formula & space group & system & method & remark & result & measured \\
\hline
Ga₄N₂AsSb & Pmm2, orthorhombic & - & PBEsol & without LO-TO splitting & highest-frequency Γ mode without LO–TO splitting 606 cm-1 & - \\
Ni9In2Sb & P-3m1 & - & BEEF-vdW & - & mean atomic volume 13.2 Å^3/atom & - \\
cubic barium dichloride & Fm3̄m, cubic & - & WC & - & calculated VBM–CBM gap 5.53 eV & - \\
Al₄P₃Sb & P3m1, trigonal & - & PBE0-1/3 & - & calculated direct gap Eg,dir 2.257 eV & - \\
wurtzite-kesterite CZSiS & - & (001) in-plane biaxial strain of +1.5%, no out-of-plane cell relaxation & HSE06 & - & calculated direct gap Eg,dir 2.929 eV & unstrained Cu2ZnSiS4 (wurtz-stannite, Pmn21): smallest direct gap 3.32 eV (300 K) \\
ZnLaYAl & F4̄3m, cubic & - & r2SCAN & - & lowest optical-branch frequency at the BZ center (negative for an imaginary mode) 106.8 cm-1 & - \\
LaAuOS & Cmme, orthorhombic & - & LDA & - & formation energy per atom -2.21 eV atom⁻¹ & - \\
Ca₂PdZn₃ & R3̄m, rhombohedral & - & r²SCAN+SOC & - & formation energy per atom -0.44 eV atom⁻¹ & - \\